zinc-blende GaAs in F-43m, point defect N_As, atoms exchanged with reservoirs of the pure elements | HSE (remark: not checked against measurements) | defect formation enthalpy with the Fermi energy at midgap: 1.56 eV | equilibrium charge state for a mid-gap Fermi level: 0.00 e | formation energy in the 0 charge state with the Fermi level at the valence band maximum: 1.56 eV
InGaZnO4 in P2/m, Sn on Ga's site next to a vacancy of Ga, Ga and Zn ordered in rows, charge -2 | r²SCAN (remark: such values missed their lab check, which had only other elements) | zinc 2p initial-state chemical shift in binding energy, referenced to the perfect lattice and averaged over the 2 atoms in the lower-valued of 2 distinct sets lying 2.9 Å from the centre of the defect: -1.04 eV | Zn 2p BE(defective) − BE(pristine), initial state only, 2-atom mean for the higher-valued of 2 kinds of site at 2.9 Å from the defect centre: -0.65 eV | initial-state ΔBE(Ga 2p) vs. defect-free crystal (single atom at r = 3.6 Å from defect center): -0.94 eV | ΔEB(Zn 2p) relative to the perfect crystal (initial state, mean of 2 atoms 4.3 Å from the defect centre): -0.88 eV